DFT results

- strontium and molybdenum co-doped ZrO<sub>2</sub>, monoclinic P21/c polymorph, 6.25% and 6.25% of cation sites respectively, unstressed, disorder represented by a single Zr<sub>28</sub>Sr<sub>2</sub>Mo<sub>2</sub>O<sub>64</sub> quasirandom cell: r2SCAN+rVV10 (remark: not checked against measurements) E − E_Pca2_1 -12.9 meV per formula unit
- orthorhombic antipolar HfO<sub>2</sub> (space group No. 61, Pbca) containing magnesium on 3.12% and tantalum on 6.25% of its cation sites, unstressed, disorder represented by a single Hf<sub>29</sub>Ta<sub>2</sub>MgO<sub>64</sub> quasirandom cell: LDA (remark: not checked against measurements) E − E_Pca2_1 -18.0 meV per formula unit